DFT results

Compound	Space group	Case	Functional	Calculated band gap E_g [eV]
tetragonal MoCu2Ag	P4/mmm	on the lattice of MoPt2Ag	HSE06	0.00